Calculated properties

With r2SCAN meta-GGA, we obtain for Ni<sub>2</sub>Te<sub>3</sub> [R-3c] a modulus of rigidity (G) of 29.7 GPa, a Young's modulus of elasticity of 79.6 GPa, a Poisson's ratio of 0.34, a theoretical density of 7.70 g/cm3, an incompressibility K of 82.0 GPa and an A^U of 0.87. In the lab, NiTe1.5 (alloy) shows a density of 7.87 g/cm³ (powder, X-ray density).